{"compound": "Fr2CoMnS4", "space_group": "Fddd", "method": "r²SCAN+rVV10", "net spin moment [μB per atom]": 0.00}
{"compound": "Rb2WI6", "space_group": "I4/m", "method": "r²SCAN+U+rVV10", "magnitude of ms(W) with SOC [μ_B]": 1.60}
{"compound": "SrMgAg2Au4", "space_group": "R-3m", "method": "r2SCAN meta-GGA", "electric field gradient Vzz at Sr [×10²¹ V/m²]": -2.38, "EFG asymmetry parameter η at the Sr site": 0.00, "absolute value of the nuclear quadrupole coupling constant of strontium [MHz]": 17.6, "highest NQR transition frequency for Sr [MHz]": 2.93, "electric field gradient Vzz at Mg [×10²¹ V/m²]": -0.40, "EFG asymmetry parameter η at the Mg site": 0.00}
{"compound": "LaCo₂SnSb", "space_group": "P4/nmm, tetragonal", "method": "r2SCAN meta-GGA", "electronic density of states N(EF) with SO coupling [per eV per atom]": 0.75}
{"compound": "C₂₀H₂₄Br₂N₈O₆S₂", "space_group": "P1̄, triclinic", "method": "r²SCAN+rVV10", "mean Bader charge on carbon atoms [e]": 0.19, "mean Bader charge on hydrogen atoms [e]": 0.29, "mean Bader charge on oxygen atoms [e]": -1.41, "mean Bader charge on nitrogen atoms [e]": -1.12, "mean Bader charge on sulfur atoms [e]": 3.40, "mean Bader charge on bromine atoms [e]": -0.09}
{"compound": "Rb₂AuNpO₆", "space_group": "I4/mmm, tetragonal", "method": "r²SCAN shifted to the HSE06 gap", "computed absorption onset energy minus bandgap [eV]": 0.76, "photon energy hν at the 10 per micron onset of direct absorption [eV]": 3.04, "optical absorption coefficient for vertical transitions at a wavelength of 589 nm [per μm]": 0.00, "ideal solar cell efficiency η (thickness L = 0.5 μm, direct absorption) [%]": 4.3}
{"compound": "Ag₃Mg₂P₅O₁₆", "space_group": "P2/c, monoclinic", "method": "r2SCAN meta-GGA", "electron band mass [m0]": 0.59}
{"compound": "BaSrZn2Ga2", "space_group": "P-3m1", "method": "r2SCAN meta-GGA", "Ga 4p orbital occupancy per atom": 3.3, "centre of gravity of the occupied Ga 4p states with respect to the Fermi energy [eV]": -1.43}
{"compound": "Y₂Ir₃CuGe₄", "space_group": "P4̄m2, tetragonal", "method": "r2SCAN meta-GGA", "electronic density of states N(EF) with SO coupling [per eV per atom]": 0.44}
{"compound": "K₂CeEr₂S₆", "space_group": "C2/m, monoclinic", "method": "r²SCAN+rVV10", "formation energy from the elements [eV/atom]": -2.13}
{"compound": "TiTa₂Rh₅", "space_group": "Pbam, orthorhombic", "method": "r2SCAN meta-GGA", "CIELAB lightness": 78, "a* value": 3, "color parameter b*": -2, "C*ab": 4}
{"compound": "Y₅Ni₂Au", "space_group": "I4/mcm, tetragonal", "method": "r2SCAN meta-GGA", "mean Bader charge on yttrium atoms [e]": 1.34, "mean Bader charge on nickel atoms [e]": -2.03, "mean Bader charge on gold atoms [e]": -2.61}
{"compound": "CeMn₄Al₈", "space_group": "I4/mmm, tetragonal", "method": "r2SCAN meta-GGA", "mean Bader charge on cerium atoms [e]": 1.25, "mean Bader charge on manganese atoms [e]": -0.98, "mean Bader charge on aluminum atoms [e]": 0.33}
{"compound": "Ba₂CuAg₃Sb₄", "space_group": "P4̄m2, tetragonal", "method": "r²SCAN+rVV10", "electronic density of states N(EF) with SO coupling [per eV per atom]": 0.32}
{"compound": "Tl₂TbTmS₄", "space_group": "P2/m, monoclinic", "method": "r²SCAN+rVV10", "first-neighbor distance r(Tm–S) [Å]": 2.71, "first-neighbor distance r(Tb–S) [Å]": 2.75, "first-neighbor distance r(Tl–S) [Å]": 3.19}
{"compound": "LaMnF₅", "space_group": "C2/c, monoclinic", "method": "HSE06 hybrid DFT", "computed band gap Eg [eV]": 5.44}